Formula, Space group, Theory, Remark, Result
trigonal NiHfS3, No. 156, r²SCAN+rVV10, -, highest magnetic moment on any atom 1.24 μ_B; Js 0.00 T; magnitude of the spin polarisation P at the Fermi energy 57 %
Ag2RhHfO5, P1, r²SCAN, the magnetic order is undecided, highest magnetic moment on any atom 0.43 μ_B; Js 0.08 T; magnitude of the spin polarisation P at the Fermi energy 3 %; energy of the lowest non-ferromagnetic order relative to the ferromagnetic state 0.0 meV per magnetic atom
U4Co4GaAl, P4/m, r²SCAN, -, highest magnetic moment on any atom 1.61 μ_B
monoclinic Nb2VO7, No. 14, r²SCAN+U+rVV10, -, highest magnetic moment on any atom 0.75 μ_B; Js 0.00 T; energy of the lowest non-ferromagnetic order relative to the ferromagnetic state -7 meV per magnetic atom